Computed values

r2SCAN+SOC gives substitutional Sb in fcc palladium (site fraction 1/27) (remark: doubtful: it includes the strain energy of another functional's geometry) an energy of substitution of -2.07 eV.
DD-RSH-CAM predicts that CsRb2Au3Sb2 (R-3m, no. 166) has a theoretical band gap Eg of 1.86 eV.
LDA gives Sn substituting for Bi in Y2BiO2 (I4/mmm) (1 in 5) a DOS within ~0.4 eV of EF of 0.158 states/eV per atom.
HSE06 predicts that BaAg2GaSn (P4/nmm) has a theoretical band gap Eg of 0.00 eV.
r²SCAN gives the (110) face of MnP-type PdSn (film thickness 8.3 Å) a DOS within ~0.2 eV of EF of 0.442 states/eV per atom.
PBEsol+D3(BJ) gives ordered Ga0.8Al0.2As (I-4m2, no. 119) a theoretical largest energy gap near the Fermi level of 0.712 eV and a theoretical HOMO-LUMO energy gap ΔEHL of 0.712 eV. In the lab, Ga0.8Al0.2As (alloy, F-43m) shows a band gap of 1.7 eV (film, host layers of quantum well solar cell).
PBEsol predicts that a Co-on-Ru substitution (site 2 of 4) in Ru7Ni3 (P-6m2, no. 187) (with 14.3% cobalt) has a DOS within ~0.4 eV of EF of 1.234 states/eV per atom, a spin polarization near the Fermi level of -11.30 %, a total magnetization of the cell of 1.771 μ_B and a largest on-site spin moment of 0.994 μ_B.
PBEsol predicts that the (010) face of CrIrNi (P21/m, no. 11) (film thickness 8.3 Å) has a WF of 5.31 eV.
PBEsol predicts that the (100) face of ordered Si1.5Ge0.5C (Pmn21, no. 31) (film thickness 6.2 Å) has an ionization potential of 4.87 eV.
HSE06 gives neutral Ga on the Sc site in ordered Sc0.4In0.4Ga0.2N (Immm, no. 71) (30-atom host supercell) a theoretical largest energy gap near the Fermi level of 2.036 eV and a theoretical HOMO-LUMO energy gap ΔEHL of 2.036 eV.
r²SCAN gives Co4NiCu2 (R3m, no. 160) a DOS within ~0.2 eV of EF of 0.720 states/eV per atom, a spin polarization near the Fermi level of -62.85 % and a largest on-site spin moment of 1.956 μ_B.
LDA predicts that a neutral S vacancy in TiMoS2Te2 (P-6m2, no. 187) (24-atom cell, μi = μi(pure element)) (remark: doubtful: it includes the strain energy of another functional's geometry) has an energy of formation of 0.97 eV.
WC predicts that ordered Cd0.125Zn0.875Te (Cm, no. 8) has a theoretical largest energy gap near the Fermi level of 0.797 eV and a theoretical HOMO-LUMO energy gap ΔEHL of 0.797 eV.
r²SCAN predicts that HfTi7N8 (C2/m) has a formation energy from the elements of -1.97 eV/atom.
r2SCAN+D3(BJ) predicts that a neutral Y vacancy in YAuSi (P63mc, no. 186) (24-atom cell, μi = μi(pure element)) has an energy of formation of 4.49 eV.
MACE-MPA-0 (machine-learned potential) predicts that the (110) face of Ti2TaZn (P4/mmm, no. 123) (film thickness 4.5 Å) has a surface energy of 1.73 J/m2.
vdW-DF gives the (010) face of La6GeTe5 (C2/m, no. 12) (film thickness 20.2 Å) a WF of 2.69 eV.
DD-RSH-CAM predicts that ordered In0.125Ga0.25Al0.625N (C222, no. 21) has a theoretical largest energy gap near the Fermi level of 4.263 eV and a theoretical HOMO-LUMO energy gap ΔEHL of 4.263 eV.
HSE06 gives Ca2Pt2Pd2P3 (I-4m2, no. 119) a DOS within ~0.2 eV of EF of 0.246 states/eV per atom.
r2SCAN+SOC gives the (110) face of V4Pt5Au (P4/mmm, no. 123) (film thickness 7.6 Å) a DOS within ~0.2 eV of EF of 1.114 states/eV per atom.
rev-vdW-DF2 predicts that Hf6P3SeS5 (Cm, no. 8) has a DOS within ~0.4 eV of EF of 0.290 states/eV per atom and a Hf2PSe2–Hf2PS2 mixing energy (R-3m endmembers as reference) of 0.683 meV per atom.
r²SCAN predicts that Ca2Ni (P-1, no. 2) has a volume of 29.0 Å³ per atom.
optPBE-vdW gives an I-on-Cl substitution (next to 1 Cu) in Cs2PdCuCl6 (I4/mmm, no. 139) (site fraction 1/24) a DOS within ~0.4 eV of EF of 0.327 states/eV per atom.
HSE06 predicts that Ag2CdSiS3Te (Cm) has a formation energy from the elements of -0.48 eV/atom.
HSE06 gives the (110) surface of TaRh5Ga4 (P4/mmm) (6.2 Å film) a WF of 4.59 eV.
vdW-DF gives the (010) face of Ta2NbAsP2 (Amm2, no. 38) (film thickness 19.9 Å) a WF of 4.27 eV.
MACE-MPA-0 (machine-learned potential) predicts that a neutral Co-on-Ir antisite (next to 8 Ir and 5 Si) in Ir3CoSi2 (Pmc21) (24-atom cell, from the pure elements) has an energy of formation of -0.02 eV.
HSE06+D3(BJ) predicts that a neutral Ta interstitial in Hf2Ta2Se7Te (Pm) (24-atom cell, from the pure elements) (remark: doubtful: it includes the strain energy of another functional's geometry) has an energy of formation of -0.46 eV.
MACE-MPA-0 (machine-learned potential) predicts that the (010) face of GdSeO3Cl (Pnma, no. 62) (film thickness 3.5 Å) has a surface energy of 0.48 J/m2.
OFR2 gives the (101) surface of Ga-III (I4/mmm) (9.5 Å film) a WF of 3.92 eV. Experimentally, Ga (Cmce) has a work function of 4.1 eV.
r²SCAN gives the (10-10) face of CaMgAl (P-62m, no. 189) (film thickness 20.3 Å) (remark: doubtful) a DOS within ~0.2 eV of EF of 0.581 states/eV per atom.
PBEsol predicts that a C-on-N substitution (site 2 of 8) in ordered Hf0.25Zr0.125Ti0.625N (R3m, no. 160) (with 4.17% carbon) has a DOS within ~0.4 eV of EF of 0.368 states/eV per atom.